Calculated properties

We ran r2SCAN+rVV10 on the reaction Zn-O + H2 → Zn-H + H-O of one molecule with one Zn-O bond in InGaZnO4 (amorphous) (at one 1.99 Å bond picked as typical, with the attacked Zn bonded to 4 O, and the leaving O to 3 Zn and 1 In at angles of 107°, 108° and 126° to the bond, with the molecule beside it, before it reacts) (remark: a learned potential made the glass) and found that its Bader effective charge of the Zn being attacked is 1.30 e, its Bader charge of the leaving oxygen is -1.28 e, its Bader charge of the molecule's attacking hydrogen is -0.02 e and its QTAIM charge of the transferred H atom is -0.01 e.